Simulation summary

PET-OMat-S+D3(BJ) (machine-learned potential) predicts that Cd₂ZnS₃ (C2, monoclinic) (ε_biax = -1% in the (001) plane) has an atomic volume of 22.9 Å3/atom. MACE-MPA-0 (machine-learned potential) predicts that Ti₆MgAlC₂ (P4/mmm, tetragonal) has a B0 of 132 GPa. PBE+D3(BJ) gives NbW₂MoS₈ (Pmm2, orthorhombic) (ε_biax = -2% in the (010) plane) an E(ε) − E(0) of 12.71 meV per atom and a mean biaxial stress (tension positive) of -5.937 GPa. r2SCAN+rVV10 gives ordered Al₀.₅Ga₀.₅P (P3m1, trigonal) an atomic volume of 20.3 Å3/atom. GGA-PBEsol gives Sc₂GaN₃ (P-3m1, trigonal) a B0 of 217 GPa. r²SCAN gives VCr₂Ta₃C₆ (P3, trigonal) a calculated bandgap energy of 0.00 eV. PET-OMAD-S (machine-learned potential) predicts that Lu₂ScIn₉ (P-3m1, trigonal) (ε_biax = -2.4% in the (11-20) plane) has an atomic volume of 22.3 Å3/atom. LDA predicts that VSnS4 (P3m1) has a magnetic moment per atom of 0.17 μ_B/atom.